Computed values

When VMo2WTe8 (No. 156) is calculated with PBEsol+DMFT, the largest lasting moment of a d shell in the paramagnet is 0.768 μB and the largest instantaneous moment of a d shell is 2.008 μB.
When PdRb2Br2ClI (No. 38) is calculated with PBEsol+DMFT, the largest lasting moment of a d shell in the paramagnet is 0.001 μB and the largest instantaneous moment of a d shell is 0.790 μB.
When ruthenium dinitride (No. 58) is calculated with PBEsol+DMFT, the largest lasting moment of a d shell in the paramagnet is 0.140 μB, the largest instantaneous moment of a d shell is 1.466 μB and the mass enhancement of the quasiparticles is 1.195.
When PdCuCo6 (No. 25) is calculated with PBEsol+DMFT, the largest lasting moment of a d shell in the paramagnet is 0.969 μB, the largest instantaneous moment of a d shell is 1.677 μB and the mass enhancement of the quasiparticles is 2.455.
We ran PBEsol+DMFT on Ti8ZnSb2 (C2/m) and found that its largest lasting moment of a d shell in the paramagnet is 0.330 μB, its largest instantaneous moment of a d shell is 1.710 μB and its mass enhancement of the quasiparticles is 1.300.
We ran PBEsol+DMFT on a Ti atom occupying a Hg lattice site (Ti_Hg) in stannite HgCu2GeS4 (sublattice concentration 1/5) and found that its largest lasting moment of a d shell in the paramagnet is 1.773 μB and its largest instantaneous moment of a d shell is 2.104 μB.
When CaV2O4 (Cmcm) is calculated with PBEsol+DMFT, the largest lasting moment of a d shell in the paramagnet is 1.915 μB and the largest instantaneous moment of a d shell is 2.134 μB.
When a neutral Sc antisite on the Fe site (Sc_Fe) in Fe2BiScO6 (No. 38) (30-atom supercell) is calculated with PBEsol+DMFT (remark: not the ground state), the largest lasting moment of a d shell in the paramagnet is 4.681 μB and the largest instantaneous moment of a d shell is 4.711 μB.